Calculated properties

Crystal; Symmetry; Method; Result
triclinic C16H10AgF6N4O2Sb; P-1, #2; r2SCAN+rVV10 shifted to the HSE06 gap; "zero-frequency electronic refractive index 1.73; ε∞ 3.00; real refractive index (589 nm) 1.79; zero-frequency electronic birefringence Δn(0) 0.388; refractive-index anisotropy at 589 nm 0.451; Abbe coefficient 18"
rhombohedral Ba2AgP; R3m, #160; r2SCAN+rVV10 shifted to the HSE06 gap; "zero-frequency electronic refractive index 3.06; ε∞ 9.36; real refractive index (589 nm) 3.67; zero-frequency electronic birefringence Δn(0) 0.102; refractive-index anisotropy at 589 nm 0.868; direct absorption onset at α = 1 μm⁻¹ 1.46 eV"
triclinic C7H14NNaO9P2; P-1, #2; r2SCAN+rVV10; "distance to the convex hull 149 meV atom⁻¹; cohesive energy 4.59 eV per atom; D_calc 1.83 g/cm^3"
CuAl2Se4; I-42m; r2SCAN meta-GGA; "reflectivity at 450 nm 15 %; reflectivity at 550 nm 11 %; reflectivity at 633 nm 11 %; reflectivity at 650 nm 11 %"
tetragonal Sc2NiAuC; P4/mmm, #123; r2SCAN meta-GGA; "Vzz(Sc) -8.05 ×10²¹ V/m²; Sc-site field-gradient asymmetry parameter 0.06; Sc quadrupolar coupling constant CQ (absolute value) 42.8 MHz; highest-frequency Sc NQR line 9.17 MHz; Vzz(Ni) -5.48 ×10²¹ V/m²; Ni-site field-gradient asymmetry parameter 0.00"
trigonal Cr3TeI6Br; P3m1, #156; HSE06 hybrid DFT; "size of the largest magnetic moment inside any chromium atomic sphere 3.26 Bohr magnetons; size of the largest magnetic moment inside any tellurium atomic sphere 0.37 Bohr magnetons; size of the largest magnetic moment inside any iodine atomic sphere 0.11 Bohr magnetons"
D019 Mg3Al; -; r2SCAN meta-GGA; DOS at the Fermi level 0.47 per eV per atom
orthorhombic CrFe2Rh; Pmm2, #25; r2SCAN meta-GGA; "CIELAB lightness L* 82; colour parameter a* -1; b* coordinate in CIELAB colour space 1; CIELAB chroma C* 2"
monoclinic RbCr2HfO8; C2/m, #12; r2SCAN+U; formation energy per atom -2.33 eV per atom
orthorhombic Lu4O4Se3; Amm2, #38; r2SCAN meta-GGA; formation energy per atom -3.02 eV per atom
monoclinic Cs2HgCd2Se4; C2/m, #12; r2SCAN+rVV10; "mean Bader effective charge QB of Cs 0.79 e; mean Bader effective charge QB of Hg 0.46 e; mean Bader effective charge QB of Cd 0.76 e; mean Bader effective charge QB of Se -0.89 e"
trigonal RbLiRuCl6; P312, #149; r2SCAN+rVV10; "rubidium 4p occupation number per atom 6.0; occupied Rb 4p band centre relative to the VBM -9.84 eV; ruthenium 4d occupation number per atom 6.2; occupied Ru 4d band centre relative to the VBM -3.48 eV; chlorine 3p occupation number per atom 5.5; occupied Cl 3p band centre relative to the VBM -2.74 eV"
CaPt2Zn9; I41/amd; r2SCAN meta-GGA; "Im ε_inter at ħω = 3 eV 12; Im ε_inter at ħω = 5 eV 4.6"
monoclinic (NO2)RhF6; P2/m, #10; r2SCAN+rVV10; "hole effective mass along a 23 mₑ; effective mass of holes in the b direction 49 mₑ"
RaW(PO4)2; C2/m; r2SCAN+U; formation energy per atom -2.67 eV per atom
monoclinic Cs2Mn3Cl8; C2/m, #12; r2SCAN+U+rVV10; "cesium 5p occupation number per atom 6.0; occupied Cs 5p band centre relative to the VBM -7.12 eV; manganese 3d occupation number per atom 5.2; occupied Mn 3d band centre relative to the VBM -2.83 eV; chlorine 3p occupation number per atom 5.7; occupied Cl 3p band centre relative to the VBM -2.36 eV"